Simulation summary

crystal & symmetry & theory & shear modulus [GPa] & Young's modulus [GPa] \\
\hline
KBa4Ca(BO3)3Te & I4/mcm & r2SCAN & 17 & 47 \\
La2Se3 & Pnma & r²SCAN+rVV10 & 32 & 82 \\
trigonal B6In5O18Y & P-3 & r2SCAN & 73 & 192 \\
rhombohedral Pt5Hg4Bi4 intermetallic & R-3m & r2SCAN & 21 & 60 \\